Compound	Case	Functional	Average effective mass of holes in HSE06 neglecting spin–orbit interaction [m0]
cubic AlP	carriers: holes	HSE06 without spin-orbit coupling, averaged at 300 K, over all directions	0.59